Computed values

Compound, Symmetry, Case, Theory, Remark, Calculated VBM–CBM gap [eV], expt.
CrB-type VB, -, "ε_[100] = -0.75%, uniaxial", LDA, -, 0.00, "unstrained VB (Cmcm): band gap 0 eV (metallic, no gap)"
monoclinic TaNbVO₆, "Cm, #8", magnetic configuration: parallel, HSE06, -, 1.61, -
tetragonal MgGa₂SiN₄, "I4̄2m, #121", -, HSE06, -, 4.21, -
wolframite InTaO₄, "P2/c, #13", under biaxial strain of -1% in the (010) plane, WC, -, 3.66, -
SnSi5N8, Pm, +4.5% shear strain between [010] and [001], GW (G0W0@r2SCAN), -, 5.06, -
tetragonal Na₂LiSbSe₄, "I4̄, #82", -, mBJ, -, 2.32, -
Ti3N4, Pnma, -, HSEsol+SOC, -, 0.89, Ti3N4 (phase not stated): optical gap 0.93 eV
orthorhombic Al₅Sc₃, "Cmmm, #65", at the lattice parameters of Mg₅Sc₃, r2SCAN, -, 0.00, -
monoclinic WTi₂Ge₂Si₄, "C2/m, #12", at the lattice parameters of WMo₂Ge₂Si₄, MS-B86bl, -, 0.00, -
H2Mg2O3, P-3m1, -, QSGW, -, 8.23, -
rhombohedral In₄AlNSb₄, "R3m, #160", -, HSE06, -, 0.00, -
Tl4CdHgSi2S8, P-42m, -, GW (G0W0@r2SCAN), -, 2.05, -
monoclinic BaBiTe₂F, "C2/m, #12", -, SCAN0, -, 1.76, -
GeH2, Pnma, -, r2SCAN, doubtful: it relaxed to a cell whose proportions differ from the given one's by over 8%, 0.51, -
monoclinic RbVP₂O₈, "C2/m, #12", -, HSE06, -, 2.34, -
GaAsO4, C2221, -, PBEsol, -, 3.24, -
monoclinic Ca₂LaNbO₆, "C2/m, #12", -, WC, -, 3.05, -
cubic Cs₂SiF₆, "Fm3̄m, #225", -, evGW@r2SCAN, -, 12.36, -
tetragonal TaCo, "P4/mmm, #123", at the lattice parameters of TaPd, LDA+SOC, -, 0.00, -
tetragonal Fe₃CoMnNi, "P4mm, #99", under biaxial strain of -0.8% in the (001) plane, PBEsol, -, 0.00, -
trigonal AuNiF₆, "P3, #143", -, HISS, -, 0.00, -
orthorhombic C₂H₆Br₅SeTa, "Cmc2₁, #36", at the lattice parameters of C₂H₆Cl₅SeTa, LDA, -, 1.73, -
orthorhombic Pb₃SnSe₃Te, "Amm2, #38", under biaxial strain of -1% in the (001) plane, CAM-B3LYP, "doubtful: the run may have ended in a false, metastable or unconverged electronic or spin state", 0.69, -
Fe3B, Pnma, -1% biaxial strain in the (010) plane, r2SCAN, -, 0.00, -